Simulation summary

ZrHfO4 (No. 7), nearest-neighbor C_{O}–Si_{Hf} pair, ferroelectric orthorhombic phase with alternating (001) planes of Hf and Zr, q = +2, at the O site neighboring 2 Hf at 2.12–2.24 Å and 2 Zr at 2.15–2.26 Å by r2SCAN meta-GGA -> atoms-in-molecules (AIM) charge of one zirconium atom 3.6 Å from the defect's center 2.69 e, atoms-in-molecules (AIM) charge of one hafnium atom 3.7 Å from the defect's center 2.66 e, atoms-in-molecules (AIM) charge of one zirconium atom 5.5 Å from the defect's center 2.69 e
W (No. 223), Zr_{W}, lowest-energy inequivalent site by r2SCAN meta-GGA -> net Bader charge of zirconium 1.32 e, atomic magnetic moment of zirconium 0 μ_B, Ω_rel 4.5 Å³, minimum Zr-W distance 2.58 Å
Si0.5Ge0.5(100), with OH on each dimer's Si and H on its Ge, on alternate sides of the row, Zr atom (in C8H25N4Zr; bonded to 4 N, and to O of the surface) of reacted Zr(NMe2)4 (turned into C8H25N4Zr (with H from the slab, on O)), coverage 0.82 per nm² by r2SCAN on r2SCAN+rVV10 geometries (remark: one random arrangement of the alloy; other products may be lower; less sure, as electrons probably drifted into a level that the hole pulls down) -> Zr Bader charge (core-hole state, incl. hole charge) 2.37 e, increase in the adsorbate's Bader electron population with the core hole (an overestimate of the charge transfer) 0.26
NbSi2 (No. 180), Zr diffusing by the vacancy mechanism, on the Nb sublattice, in a pair with one Nb vacancy by r2SCAN meta-GGA -> Q_Bader(Zr), lowest-energy state 1.36 e, magnetic moment of the zirconium atom in the minimum-energy configuration 0 μ_B, defect-induced volume change upon relaxation, lowest-energy state 0.8 Å³, shortest Zr–Si interatomic distance in the most stable configuration 2.65 Å, shortest Zr–Nb interatomic distance in the most stable configuration 3.23 Å